DFT results

## amorphous HfF4, reaction Hf* + 4 F* + 3 Hhfac(g) → Hf vacancy + HfF(hfac)3(g) + 3 HF(g) at a top Hf atom (originally bonded to 6 F), 1.39 nm² cell
RPBE//r2SCAN+rVV10 results
remark: r2SCAN+rVV10 missed its lab check on which materials etch; one site of one small amorphous model
overall reaction energy per atom removed: 1.53 eV

## α-AlF3(01-12) at its fivefold-coordinated site, reaction Al* + 3 F* + HNMe2(g) → Al vacancy + AlF2(NMe2)(g) + HF(g) at a top Al atom (originally bonded to 5 F), 1.92 nm² cell
ωB97M-V//r2SCAN+rVV10 results
remark: r2SCAN+rVV10 missed its lab check on which materials etch
overall reaction energy per atom removed: 6.33 eV

## ZnF2(110) surface, reaction Zn* + 2 F* + 2 pyridine(g) → Zn vacancy + ZnF2(py)2(g) (py = pyridine) at a top Zn atom (originally bonded to 5 F), 1.65 nm² cell
ωB97M-V//r2SCAN+rVV10 results
remark: not checked against measurements
overall reaction energy per atom removed: 1.77 eV

## ZrF4 (β polymorph), (-111) surface, reaction Zr* + 4 F* + Hhfac(g) → Zr vacancy + ZrF3(hfac)(g) + HF(g) at a top Zr atom (originally bonded to 6 F), 1.80 nm² cell
r2SCAN+rVV10 results
remark: this method missed its lab check on which materials etch
overall reaction energy per atom removed: 2.66 eV

## clean α-Al2O3(0001) surface, reaction Al* + 3 Hhfac(g) → Al vacancy holding 3 H + Al(hfac)3(g) at a top Al atom (originally bonded to 3 O), 1.37 nm² cell
r2SCAN+rVV10 results
remark: this method missed its lab check on which materials etch
overall reaction energy per atom removed: -3.57 eV

## HfF4(100), reaction Hf* + 4 F* + 3 SiBr4(g) → Hf vacancy + HfFBr3(g) + 3 SiFBr3(g) at a top Hf atom (originally bonded to 6 F), 1.52 nm² cell
ωB97M-V//r2SCAN+rVV10 results
remark: r2SCAN+rVV10 missed its lab check on which materials etch
overall reaction energy per atom removed: 2.65 eV

## 5-coordinated surface site of ScF3 (100), reaction Sc* + 3 F* + 2 H(Me2amd)(g) → Sc vacancy + ScF(Me2amd)2(g) + 2 HF(g) (Me2amd = N,N'-dimethylacetamidinate) at a top Sc atom (originally bonded to 5 F), 1.62 nm² cell
r2SCAN+rVV10 results
remark: this method missed its lab check on which materials etch; the vacancy's form may be peculiar to r2SCAN+rVV10
overall reaction energy per atom removed: 5.83 eV

## YF3(010) surface, reaction Y* + 3 F* + Hacac(g) → Y vacancy + YF2(acac)(g) + HF(g) at a top Y atom (originally bonded to 8 F), 1.66 nm² cell
ωB97M-V//r2SCAN+rVV10 results
remark: r2SCAN+rVV10 missed its lab check on which materials etch
overall reaction energy per atom removed: 5.77 eV

## bare bixbyite-type In2O3(111), reaction In* + 3 CH3OH(g) → In vacancy holding 3 H + In(OCH3)3(g) at a top In atom (originally bonded to 5 O), 1.78 nm² cell
RPBE//r2SCAN+rVV10 results
remark: r2SCAN+rVV10 missed its lab check on which materials etch
overall reaction energy per atom removed: 1.31 eV

## SnF4(001) surface, reaction Sn* + 4 F* + PMe3(g) → Sn vacancy + SnF4(PMe3)(g) at a top Sn atom (originally bonded to 6 F), 1.65 nm² cell
HSE06-D3(BJ)//r2SCAN+rVV10 results
remark: not checked against measurements
overall reaction energy per atom removed: 2.53 eV

## bulk LaF3 crystal in P-3c1, etch reaction LaF3(s) + 2 HNMe2(g) → LaF(NMe2)2(g) + 2 HF(g)
r2SCAN+rVV10 results
overall reaction energy per atom removed: 7.60 eV

## amorphous HfO2 with 6.7 F per nm², reaction Hf* + 4 F* + 4 Zn(C2H5)2(g) → Hf vacancy + Hf(C2H5)4(g) + 4 ZnF(C2H5)(g) at a top Hf atom (originally bonded to 5 F and 1 O), 1.19 nm² cell
HSE06-D3(BJ)//r2SCAN+rVV10 results
remark: r2SCAN+rVV10 missed its lab check on which materials etch; one patch of a glass that a learned potential made; the surface is metastable, as it has a lower form
overall reaction energy per atom removed: 8.79 eV